| formula | space group | functional | result |
|---|---|---|---|
| monoclinic Rb3FeS3 | P21/c | r²SCAN+rVV10 | max. phonon frequency 373 cm^-1; highest zone-centre LO frequency 373 cm^-1; phonon band centre 146 cm^-1; ΘD from the first moment of the phonon DOS 281 K; largest phonon DOS gap 75 cm^-1; ZPVE 27.2 meV/atom |
| triclinic In2(N2H6)F8·2H2O | P-1 | r²SCAN+rVV10 | max. phonon frequency 3333 cm^-1; highest zone-centre LO frequency 3333 cm^-1; phonon band centre 927 cm^-1; ΘD from the first moment of the phonon DOS 1779 K; largest phonon DOS gap 1070 cm^-1; ZPVE 172.5 meV/atom |
| CaY2O4 | Cmcm | r2SCAN | max. phonon frequency 615 cm^-1; highest zone-centre LO frequency 615 cm^-1; phonon band centre 300 cm^-1; ΘD from the first moment of the phonon DOS 575 K; largest phonon DOS gap 0 cm^-1; ZPVE 55.8 meV/atom |
| hexagonal AuAlS2 | P63/mmc | r2SCAN | max. phonon frequency 504 cm^-1; phonon band centre 242 cm^-1; ΘD from the first moment of the phonon DOS 465 K; largest phonon DOS gap 0 cm^-1; ZPVE 45.1 meV/atom; specific heat at constant volume at 298 K 0.302 kJ/(kg K) |